Crystal	Symmetry	System	Method	Remark	Result
wurtzite AlN with Lu on 25% of the cation sites	-	stress-free, one quasi-random Al36Lu12N48 cell, lowest unconstrained path found for polarization reversal in 48 formula units	DFT-LDA	not checked against measurements	switching barrier 74.1 meV per formula unit
Si	-	C interstitial defect adjacent to an In substitutional, charge -1, Cs symmetry, local vibrational mode: the 2nd highest of 3	r²SCAN	-	share of the mode's kinetic energy (on the defect's C) 0.71; share of the mode's kinetic energy (on a Si 1.76 Å from the defect's C) 0.19; share of the mode's kinetic energy (on a Si 1.78 Å from the defect's C) 0.09; angle of the motion from a ⟨100⟩ direction (for the defect's C) 23 degrees
amorphous In-Ga mixed oxide with a molar In-to-Ga ratio of 3:1	-	O atom (bonded to 1 In and 2 Ga; 2.80 Å from the defect) at an O vacancy holding one H (charge +1; as H on metal; the missing O was bonded to 1 In and 2 Ga; nearest metals Ga at 1.7 Å, In at 2.2 Å, Ga at 2.4 Å, Ga at 2.7 Å and Ga at 3.5 Å)	LAK on r²SCAN geometries	such values missed their lab check; a learned potential made the glass	quadrupole coupling C_Q of ¹⁷O 4.79 MHz
Br-substituted a-InGaZnO4 (initially bare, 6.0 O nm⁻² replaced, 2 Br for each)	-	1.16 nm² cell	r²SCAN+rVV10	a rebuilt layer, which a real surface needn't reach; one patch of a glass that a learned potential made	mean Bader charge before the modification (lifted surface Zn bonded to 2 Br of the added atoms) 1.28 e; mean Bader charge after the modification (lifted surface Zn bonded to 2 Br of the added atoms) 1.21 e; mean length of the intact back bonds to O before the modification (lifted surface Zn bonded to 2 Br of the added atoms) 1.825 Å; mean length of the intact back bonds to O after the modification (lifted surface Zn bonded to 2 Br of the added atoms) 1.937 Å
HfO2 (polar orthorhombic, No. 29) doped with In and Nb on 12.5% and 12.5% of the cation sites respectively	-	stress-free, one quasi-random Hf24In4Nb4O64 cell	r²SCAN+rVV10	not checked against measurements	Hill bulk modulus 203 GPa; Hill shear modulus 110 GPa
non-crystalline In–Ga–Zn oxide with [In]:[Ga]:[Zn] = 3:1:2	-	In atom (bonded to 6 O; 3.22 Å from the defect) at an O vacancy holding one H (charge -1; as H on metal; the missing O was bonded to 3 In and 1 Zn; nearest metals In at 1.7 Å, In at 2.1 Å, In at 2.5 Å, In at 2.7 Å and Zn at 3.7 Å)	LAK on r²SCAN geometries	such values missed their lab check, which had only other elements; a learned potential made the glass; it may ionize in a larger cell; metals trap two of the electrons, and in HSE06 such forms are almost never as stable as charge +1	quadrupole coupling C_Q of ¹¹⁵In 173 MHz
amorphous HfO2 with 6.7 OH per nm²	-	HfCl4 adsorbed on a full inhibitor layer of methanesulfonic acid (bound by MeSO3H + OH* → CH3SO3* + H2O; 4.2 per nm²), less one molecule per cell,, 1.19 nm² cell, gas at 10 Pa	transition-state theory on HSE06-D3(BJ)//r²SCAN+rVV10	not checked against measurements; one patch of a glass that a learned potential made; the reference layer relaxed to a lower form; with estimated vibrations	log10 of the equilibrium fractional coverage by the intact molecule, ignoring reactions (250 °C) -1.0
MnP-type IrSi	Pnma	-	r²SCAN+rVV10//rev-vdW-DF2	has imaginary modes	harmonic enthalpy of formation at 298 K -0.722 eV/atom
gaseous trimethylphosphine (PMe3)	-	P atom (bonded to 3 C), isolated molecule	HSE06 ΔSCF on r²SCAN+rVV10 geometries	-	core-level P 2p3/2 binding energy (from the vacuum level, calibrated to one measured line) 135.87 eV; core-level P 2p3/2 binding-energy shift (relative to P bonded to 3 H in gaseous PH3) -1.17 eV
gaseous Ti(C5H5)2(CH3Se)2 (CH3Se has SMILES C[Se-])	-	from the crystal with space group P41212, 4 formula units per primitive cell	rev-vdW-DF2	-	dipole moment 2.41 D; lowest harmonic wavenumber 56 cm-1; mean Ti-Se bond length 2.527 Å; mean Ti-C bond length 2.393 Å
the reaction CH2C* → CH2* + C* on Al-terminated Al3Ta(110)	-	-	RPBE//rev-vdW-DF2	not checked against measurements	reaction energy (each species adsorbed separately) 0.88 eV
O vacancy near the interface of Hf0.5Zr0.5O2/SiO2 on Si(001)	-	0.1 Å into the amorphous Hf0.5Zr0.5O2 from interface 3, the second interface of SiO2 with Hf0.5Zr0.5O2, at a site bonded to 1 Si + 1 Zr, Fermi level at the VBM of Si, against O2 molecules	r²SCAN	one site in one model; not checked against measurements	formation energy (charge +1) 7.20 eV; formation energy (charge 0) 5.91 eV
organosilica glass (SiCOH) with Si:CH3 = 3:2 (model composition Si27C18O45H54)	-	reaction Si-O + HBr → Si-Br + H-O of one molecule with one Si-O bond, at one 1.62 Å bond picked as typical, with the attacked Si bonded to 4 O, and the leaving O to 2 Si at an angle of 139° to the bond, before the molecule comes	r²SCAN+rVV10	the glass is a bond-switching model	Bader charge of the attacked Si 3.26 e; Bader charge of the leaving O -1.65 e
gaseous Mo(iPrCp)	-	name: (isopropylcyclopentadienyl)molybdenum	PBE0-D3(BJ)//ωB97X-D3(BJ)	-	electronic energy of the doublet relative to the sextet 0.33 eV; electronic energy of the quartet relative to the sextet 0.22 eV
OH-functionalized amorphous SiO2 at 4.1 OH/nm²	-	etch step (*O)2SiF2 + Cl2(g) → (*O)SiClF2 + *OCl (Cl2 breaking the Si-O back bond; once the site has reacted with 1 HF), at the Si that starts bonded to F at 1.57, F at 1.58, O at 1.61 and O at 1.61 Å, whose 1.61 Å bond breaks, 1.45 nm² cell	transition-state theory on HSE06-D3(BJ)//r²SCAN+rVV10 with a CCSD(T) cluster correction	r2SCAN+rVV10 missed its lab check on barriers; a lower path may exist; one patch of a glass that a learned potential made; one site of one small amorphous model; the surface is metastable, as it has a lower form	log10 of the rate of crossing the barrier in s⁻¹ (from the gas at 1 Torr, per free site, 25 °C) -51.5; log10 of the rate of crossing the barrier in s⁻¹ (from the gas at 1 Torr, per free site, 250 °C) -28.5; log10 of the rate of crossing the barrier in s⁻¹ (from the gas at 1 Torr, per free site, 600 °C) -16.1; log10 of the rate constant of crossing the barrier in s⁻¹ (from the adsorbed state, 25 °C) -46.9; log10 of the rate constant of crossing the barrier in s⁻¹ (from the adsorbed state, 250 °C) -21.8; log10 of the rate constant of crossing the barrier in s⁻¹ (from the adsorbed state, 600 °C) -8.5
IrO2	P42/mnm	-	r²SCAN with spin–orbit coupling + Boltzmann transport	the same calculation in r2SCAN missed its lab check	phonon-limited resistivity at 295 K (along a) 11.2 μΩ cm; phonon-limited resistivity at 295 K (along c) 18.2 μΩ cm; phonon-limited resistivity at 295 K (averaged over directions) 12.9 μΩ cm